Simulation summary

Within PBE+U, Mn5FeO8 (Cm) is found to have a lattice parameter a of 10.62 angstrom, a lattice constant b of 6.130 angstrom, a length of lattice vector c of 6.085 angstrom and a lattice parameter β (conventional cell) of 124.7 °.

Within PBE+U, PdNiPt2O6 (Cmmm, no. 65) is found to have a lattice parameter a of 7.185 angstrom, a lattice constant b of 9.973 angstrom and a length of lattice vector c of 3.186 angstrom.

Within DFT-PBEsol, RuNiSi4 (R-3m, no. 166) (under an applied pressure of 1.5 GPa) is found to have a lattice parameter a of 3.850 angstrom, a length of lattice vector c of 19.32 angstrom, a D_calc of 5.465 g/cm3, a mean NN distance of 2.344 angstrom, a minimum distance from Ru to its nearest neighbors of 2.399 angstrom and a largest Ru–ligand distance in the first coordination shell of 2.438 angstrom.

Within DFT (LDA), PbSnSeTe (P4/mmm, no. 123) (under an applied pressure of 3 GPa) is found to have a lattice parameter a of 4.281 angstrom, a length of lattice vector c of 6.027 angstrom, a D_calc of 8.005 g/cm3, a mean NN distance of 3.014 angstrom, a minimum distance from Te to its nearest neighbors of 3.014 angstrom and a largest Te–ligand distance in the first coordination shell of 3.027 angstrom.